Simulation summary

HSE06 on r²SCAN geometries run on non-crystalline Ga-Zn oxide of metal composition Ga:Zn = 1:1, O atom (bonded to 1 Ga and 3 Zn at 1.84 to 2.15 Å), melt-quench model no. 3, without defects (remark: such values missed their lab check; a learned potential made the glass) finished: ¹⁷O quadrupolar coupling constant C_Q = -3.21 MHz
r²SCAN+rVV10 run on wurtzite AlN with Mg on 25% of the cation sites and Zr on 25% of the cation sites, with the dopants filling adjacent basal planes in turn, stress-free, Al24Mg12Zr12N48 cell, uniform polarization reversal through the layered hexagonal structure finished: volume per cation at the transition state = 23.66 Å3, axial ratio c/a of the saddle-point configuration = 1.343, calculated bandgap energy (at the transition state) = 2.6 eV
RPBE//r²SCAN+rVV10 run on hydroxylated α-Al2O3(0001), with 5.1 terminal OH and 5.1 bridging OH per nm², reaction O-H* + MgCp2 → O-Mg(C5H5)* + CpH (first ligand exchange), 1.37 nm² cell (remark: r2SCAN+rVV10 missed its lab check on barriers; other bonds change too) finished: highest minimum-to-saddle barrier = 1.09 eV, ETS relative to the separated reactants = 1.45 eV, reverse barrier height measured from the adsorbed product state = 1.03 eV
r²SCAN+rVV10 run on SiO2 on biaxially strained Si0.5Ge0.5(001) (in-plane lattice constant of Si), Si dangling bond (backed by two Si and one Ge, a centre of the Pb family) near the interface, 0.9 Å into the Si0.5Ge0.5 from interface 1, total charge 0, reaction: Si-H + H′2 → Si-H′ + HH′ (remark: one path at one site in one model; the same calculation in HSE06 missed its lab check) finished: forward activation energy = 2.47 eV
DD-PBE0 on HSE06 geometries run on zinc-blende GaAs, Hf incorporated on the Ga sublattice, q = 0, S = 1/2, point group approx. D2 finished: N↑ − N↓ summed over all As atoms = 0.23 electrons, N↑ − N↓ summed over all Ga atoms = 0.20 electrons, N↑ − N↓ summed over all Hf atoms = 0.58 electrons
r²SCAN (VASP) run on BP (F-43m, no. 216), Tl substituting for B at the (111) coherent twin boundary, rotation-type twin, total supercell charge 0 (remark: not checked against measurements) finished: E_seg at the site nearest the fault plane, negative for binding = -0.242 eV, change in the fault energy per 1% of sites (of the B sites, estimated for a dilute random solution) = -0.9 mJ/m²
r2SCAN meta-GGA run on amorphous Ga-Zn oxide (Ga:Zn = 1:5), Zn atom (bonded to 5 O; 3.12 Å from the defect) at an O vacancy (charge 0; the missing O was bonded to 4 Zn; nearest metals Zn at 1.6 Å, Zn at 1.7 Å, Zn at 1.9 Å, Zn at 2.4 Å and Zn at 3.1 Å) (remark: such values missed their lab check; a learned potential made the glass) finished: ⁶⁷Zn quadrupolar coupling constant C_Q = -14.8 MHz, electric-field-gradient (EFG) asymmetry η = 0.17
rev-vdW-DF2 run on Rh(CH2CHCH2)(CO)2 adsorbed on Rh(100) finished: ΔE_ZPE upon adsorption = -0.07 eV, sum of net atomic Bader charges over the adsorbate = -0.51 e, work function change upon adsorption at one adsorbate per 1.16 nm² = -0.25 eV, highest adsorbate normal-mode frequency (harmonic approximation) = 3103 cm^-1
RPBE//rev-vdW-DF2 run on Co(CH2CHCH2)(CO)3(ads) → Co(CO)3(ads) + CH2CHCH2(ads) on CoSi2(111) (Si termination, H precoverage 8.1 nm⁻²), surface cell area 1.49 nm² (remark: the layer has a lower arrangement that the search missed; a lower path may have been missed; any barrier to entering the layer is left out) finished: transition-state energy relative to the gas-phase reactant = 0.72 eV
HISS run on alpha-quartz SiO2 (P3221), P on Si's site next to a vacancy of Si, net spin 0 μB at charge -1 and 1 μB at charge -2 (remark: a lower electronic state was found; one charge is never the lowest (negative U); one vibration describes it poorly; such values missed their lab check) finished: SHR in charge state -1, from the geometry of charge state -2 = 120, effective mode energy in charge state -1, one-dimensional -1/-2 configuration coordinate = 37 meV, effective mode energy in charge state -2, one-dimensional -1/-2 configuration coordinate = 18 meV
r²SCAN+rVV10 on rescaled rev-vdW-DF2 geometries run on TiSi(210) slab with one Sb atom substituted at the Ti site 5.1 Å below its Si/Ti-terminated surface, b shortest, a longest axis (b < c < a) (remark: the same calculation in rev-vdW-DF2 missed its lab check on pure metals) finished: substitutional incorporation energy (Sb source: gaseous SbH3 minus 3/2 H2, Ti sink: crystalline Ti) = 4.03 eV
LAK on r²SCAN geometries run on GaN (space group P63mc) doped with 1.2×10²¹ cm⁻³ Hf (2.78% of the Ga sublattice), periodically repeated neutral dopants, lattice constants fixed at the undoped r2SCAN values, no SOC (remark: not checked against measurements) finished: EF − EC = 1.271 eV
r2SCAN meta-GGA run on rhombohedral LaAlO3 (R-3c), Hf on Al's site next to interstitial H, charge 0, C1 symmetry, local vibrational mode: the highest of 3 found about its light atoms, mainly a stretch of Hf-H finished: harmonic frequency shift on replacing the defect's hydrogen with deuterium = -466.7 cm^-1, harmonic isotopic frequency ratio ω_H/ωD (D substituted for the H atom of the defect) = 1.400
r²SCAN+rVV10 run on hydroxylated m-HfO2(-111) slab carrying 2.3 terminal OH, 2.3 bridging OH and 2.3 H2O per square nanometre, reaction O-H* + Hf(NEtMe)4 → O-Hf(NEtMe)3* + HNEtMe (first ligand exchange), 1.31 nm² supercell finished: zero-point energy correction to the transition-state energy relative to the separated reactants = -0.05 eV
PBEsol ΔSCF on r²SCAN+rVV10 geometries run on bare In0.5Ga0.5As(110) surface, O atom (bonded to H and C) of intact adsorbed acetic acid, coverage 0.69 × 10¹⁴ cm⁻² (remark: not checked against measurements; the alloy is an ordered stand-in; less sure, as electrons probably drifted into a level that the hole pulls down) finished: O 1s binding energy shift relative to O bonded to H and C in gas-phase AcOH = -1.47 eV
ωB97M-V/SMD//B3LYP-D4 run on attack of NH3(aq) that breaks the Si–N bond of Si(NHSiH3)3-NH2 (a cluster representing silicon nitride), microsolvated by 3 extra waters, 1 mol/L etchant, associative route (remark: this method missed its lab check; ωB97M-V's Si-N barriers are far below those from measured etch rates) finished: electronic part (gas phase) of the Gibbs activation barrier at 25 °C = 21.6 kJ/mol, continuum solvation correction ΔΔG_solv to the free-energy barrier at 25 °C = -26.2 kJ/mol, ZPE correction to the activation free energy at 25 °C = 11.9 kJ/mol, ΔH_therm contribution to ΔG‡(25 °C) = -8.9 kJ/mol, entropic contribution (−TΔS‡) to the Gibbs free energy of activation at 25 °C = 74.6 kJ/mol
r2SCAN meta-GGA run on InGaZnO4 quenched into the amorphous state at 3 K ps⁻¹, hydroxyl's H at an O vacancy holding two H (charge +2) (remark: such values missed their lab check, which had only other elements; a learned potential made the glass; some sites include a lasting rearrangement of the glass) finished: ²H nuclear quadrupole coupling constant C_Q (mean absolute value, 8 sites) = 0.238 MHz, minimum magnitude of the ²H quadrupolar coupling constant C_Q over 8 sites = 0.147 MHz, maximum magnitude of the ²H quadrupolar coupling constant C_Q over 8 sites = 0.295 MHz, site-to-site variation in the absolute ²H quadrupole coupling constant C_Q (1σ, 8 sites) = 0.048 MHz
DD-RSH-CAM run on hafnon (HfSiO4), C incorporated on the Hf sublattice finished: donor level (+1/0) above Ev = 2.42 eV, donor level (+1/0) below Ec = 6.47 eV, acceptor level (0/-1) above Ev = 5.08 eV, acceptor level (0/-1) below Ec = 3.81 eV, double acceptor level (-1/-2) above Ev = 5.93 eV, double acceptor level (-1/-2) below Ec = 2.97 eV
r2SCAN meta-GGA run on amorphous oxide with a metal composition of In:Ga:Zn = 2:1:1, Zn atom (with a share of the trapped electrons; neighbours O at 1.96 and 1.98 Å; H at 2.00 Å; nearest metal Ga at 2.47 Å; 1.53 Å from the defect) at an O vacancy holding one H (charge -1; as H on metal; the missing O was bonded to 1 In, 1 Ga and 1 Zn; nearest metals Zn at 1.5 Å, Ga at 1.8 Å, In at 2.0 Å, Ga at 2.7 Å and Zn at 3.5 Å) (remark: such values missed their lab check; a learned potential made the glass; the structure isn't a minimum in HSE06; it may ionize in a larger cell; metals trap two of the electrons, and in HSE06 such forms are almost never as stable as charge +1) finished: ⁶⁷Zn quadrupolar coupling constant C_Q = 42.1 MHz, electric-field-gradient (EFG) asymmetry η = 0.35
HSE06 hybrid DFT run on Si dangling bond (backed by two O and one Si) with added CH3 near the interface of SiO2 on Si(001) (model 2), d_int = 0.9 Å (in a-SiO2, from interface #1) (remark: one site in one model; the defect moves or rebonds away from this site; the site was built around H, so may be tight; a lower structure may be missing; its depth differs with its charge; not checked against measurements) finished: binding energy (positive if bound) relative to a free CH3 radical, Fermi level at the VBM of Si = 1.68 eV, ΔEb (positive if bound) vs. free •CH3, EF = (E_VBM + E_CBM)/2 of Si = 2.24 eV, ΔEb (positive if bound) vs. free •CH3, EF = Ec of Si = 2.80 eV
r²SCAN+rVV10//rev-vdW-DF2 run on the reaction Al(N(CH3)2)2(EtCp)* → Al(N(CH3)2)(EtCp)* + N(CH3)2* on Al/Ru-terminated RuAl(110) (remark: the same calculation in rev-vdW-DF2 missed its lab check; the slab's lower magnetic state isn't used) finished: transition-state energy relative to the gas-phase reactant = -3.23 eV
r2SCAN meta-GGA run on molybdenite (MoS2) (P63/mmc, no. 194), C incorporated on the S sublattice neighboring C incorporated on the S sublattice, 2H structure, lattice constants fixed to experiment, defect charge -2, point group D3h finished: carbon–carbon bond distance in the defect centre = 1.648 Å, total magnetic moment (spin contribution) = 0 Bohr magnetons
r²SCAN+rVV10 run on polar Pca2₁ ZrO2 with cation-site fractions of 6.25% Sr and 12.5% Ta, unstressed, disorder represented by a single Zr26Ta4Sr2O64 quasirandom cell finished: effective number of nearest neighbors of Ta = 6.4, mean bond length at Ta sites = 2.038 Å, effective number of nearest neighbors of Zr = 6.6, mean bond length at Zr sites = 2.142 Å, effective number of nearest neighbors of Sr = 6.9, mean bond length at Sr sites = 2.398 Å
DFT-LDA run on wz-AlN containing Mg and Hf at overall cation-site fractions of 12.5% and 12.5%, with both dopants limited to every other (0001) cation layer, free of stress, Al36Mg6Hf6N48 per cell, easiest unconstrained route found for 180° polarization switching in 48 formula units (remark: not checked against measurements) finished: ΔEsw (switching barrier) = 76.6 meV per formula unit
LAK + defect scattering theory run on Al2Lu (Fd-3m, no. 227), O interstitial neighboring an Al vacancy defect (remark: not checked against measurements) finished: residual resistivity per atomic percent in the dilute limit = 36.1 μΩ cm per at.%
G0W0@ωB97X-D3(BJ)//ωB97X-D3(BJ) run on gaseous Cu(allyl), name: (allyl)copper (remark: not checked against measurements) finished: ionization energy of occupied level 1, counted from the highest, degenerate levels grouped = 7.8 eV, ionization energy of occupied level 2, counted from the highest, degenerate levels grouped = 9.7 eV, ionization energy of occupied level 3, counted from the highest, degenerate levels grouped = 10.0 eV, ionization energy of occupied level 4, counted from the highest, degenerate levels grouped = 11.5 eV, ionization energy of occupied level 5, counted from the highest, degenerate levels grouped = 12.0 eV, ionization energy of occupied level 6, counted from the highest, degenerate levels grouped = 12.9 eV
r²SCAN molecular dynamics run on clean Si(100)-p(2×2) asymmetric-dimer surface after addition of 8.5 F/nm², one impact of a neutral 25 eV Ar atom, incidence along the surface normal, impact parameter 0.78 Å with respect to F at height 1.4 Å and 0.24 Å with respect to Si at depth 0.1 Å, surface temperature 0 K, depth counted downward from the top host atom (remark: one trajectory, not a mean) finished: slab kinetic energy at 1.2 fs = 0.00 eV, slab kinetic energy at 7.1 fs = 0.00 eV, slab kinetic energy at 13 fs = 0.06 eV, slab kinetic energy at 20.4 fs = 3.37 eV, slab kinetic energy at 29.6 fs = 13.59 eV, slab kinetic energy at 41.1 fs = 13.40 eV
HSE06 on r²SCAN geometries run on amorphous oxide with a metal composition of In:Ga:Zn = 2:1:2, O atom (neighbours Zn at 1.91 Å (which has 3 O), In at 2.23 Å (6 O), In at 2.24 Å (6 O); 2.44 Å from the defect) at an O vacancy with one H 3.3 Å away (charge 0; as H on metal; the missing O was bonded to 1 In, 1 Ga and 1 Zn; the metals nearest to the vacant site are In at 1.7 Å, Zn at 2.1 Å, In at 2.2 Å, Ga at 3.4 Å and In at 3.5 Å) (remark: not checked against measurements; a learned potential made the glass; this form is never the stable one in HSE06) finished: one-third of the trace of the ¹⁷O hyperfine tensor = -24.6 MHz, principal value of A(¹⁷O) with the smallest magnitude = -16.1 MHz, intermediate-magnitude principal value of the ¹⁷O hyperfine tensor = -16.4 MHz, principal value of A(¹⁷O) with the largest magnitude = -41.4 MHz
ωB97M-V/C-PCM//B3LYP-D4 run on aqueous cleavage of the Si-Si bond of SiF3-SiH2PH2 (a cluster model of phosphorus-doped silicon) by F⁻, microsolvated by 3 extra waters, 1 mol/L etchant, associative route (remark: this method missed its lab check) finished: relative Gibbs energy of intermediate 1 (adduct, 25 °C, separated reactants = 0) = -26.8 kJ/mol, ΔG_TS2 relative to the free reactants (Si-O bond forming, T = 25 °C) = -13.6 kJ/mol, G(INT2, adduct) − G(separated reactants) at 25 °C = -14.3 kJ/mol, Gibbs energy of the third transition state relative to the separated reactants (Si-Si breaks and 2 H transfers, 25 °C) = 40.5 kJ/mol, free energy of the product complex with respect to the isolated reactants at 25 °C = -139.0 kJ/mol
optB86b-vdW run on bilayer of WSiGeN4 (N-Si-N-W-N-Ge-N from the bottom) on MoSi2N4 sliding from AbBcBbA BcCaCcB to AbBcBbA CaAbAaC stacking, stacking sequence read from the bottom up, capital letters denote anions, lattice-matched by strain (remark: not checked against measurements; this method probably binds layers somewhat too strongly) finished: interlayer binding energy (in AbBcBbA CaAbAaC stacking) = 27.06 meV/Å², sliding barrier (out of AbBcBbA CaAbAaC stacking) = 12.54 meV per unit cell, sliding barrier per area (out of AbBcBbA CaAbAaC stacking) = 1.688 meV/Å², sliding barrier (out of AbBcBbA BcCaCcB stacking) = 12.51 meV per unit cell
r²SCAN+rVV10 run on fivefold-coordinated site on GaF3(01-12), reaction Ga(NH2)2* + F* + NH3(g) → Ga(NH2)3* + HF(g) at a top Ga atom (originally bonded to 5 F), 2.01 nm² surface cell (remark: not checked against measurements; a state may be metastable) finished: reaction energy of the ligand uptake step = 0.25 eV
r²SCAN+rVV10 run on Ge(111), with one H on each top Ge atom, etch step (*Ge)SiHCl2 + HF(g) → *GeH + SiHCl2F(g) (HF breaking the last Si-Ge back bond), 1.25 nm² cell finished: change in the slab's outward dipole per simulation cell on going from the unreacted surface to the saddle point = -0.15 e Å, Hirshfeld partial charge on the reacting germanium in the transition state = -0.01 e, Hirshfeld partial charge on the reacting silicon in the transition state = 0.30 e, Hirshfeld partial charge on the reacting fluorine in the transition state = -0.14 e, Hirshfeld partial charge on the reacting hydrogen in the transition state = 0.05 e, post-reaction outward dipole of the simulation cell minus that of the pre-reaction surface (any gas-phase product excluded) = 0.15 e Å